compound & case & method & remark & log10 of the rate constant of crossing the barrier in s⁻¹ (from the adsorbed state, 300 °C) & log10 of the rate constant of crossing the barrier in s⁻¹ (from the adsorbed state, 400 °C) \\
\hline
SiO$_2$(101) (α-cristobalite, 4.9 single silanols/nm²) & reaction O-SiH2I* + N2O → O-SiHI(OH)* + N2 (oxidant's insertion; following O-H* + SiH2I2 → O-SiH2I* + HI; the grafted Si is bonded to one O of the surface), 1.63 nm² supercell & transition-state theory on rev-vdW-DF2//r2SCAN+rVV10 & not checked against measurements & -2.1 & 0.1 \\